With LDA, we obtain for CsPbSnCl5 (Fmmm) (remark: without LO-TO splitting) a highest-frequency Γ mode without LO–TO splitting of 226 cm^-1.

With PET-OMAD-S (machine-learned potential), we obtain for PbCdSSe (Pmm2) (remark: without LO-TO splitting) a highest-frequency Γ mode without LO–TO splitting of 212 cm^-1.

Calculations on V6CuNi (Pm-3) with optB88-vdW (remark: without LO-TO splitting) yield a highest-frequency Γ mode without LO–TO splitting of 318 cm^-1.

With SevenNet-l3i5 (machine-learned potential), we obtain for ZrTi3Se8 (P-4m2) (remark: without LO-TO splitting) a highest-frequency Γ mode without LO–TO splitting of 250 cm^-1.

With r2SCAN, we obtain for Al4PAs2Sb (R3m) ([0001] axis strained by +1%, remaining dimensions unchanged) (remark: without LO-TO splitting) a highest-frequency Γ mode without LO–TO splitting of 425 cm^-1.

Calculations on L12 MnPt3 (P = 3 GPa) with PBE (remark: without LO-TO splitting) yield a highest-frequency Γ mode without LO–TO splitting of 205 cm^-1.

Calculations on HfNF (F-43m) with PET-MAD-S 1.6+D3(BJ) (machine-learned potential) (remark: without LO-TO splitting) yield a highest-frequency Γ mode without LO–TO splitting of 571 cm^-1.

Calculations on ordered Mg0.75Zn0.25O (Cmmm) (-1% biaxial strain parallel to (001)) with rigid-ion Morse (force field) (remark: without LO-TO splitting) yield a highest-frequency Γ mode without LO–TO splitting of 718 cm^-1.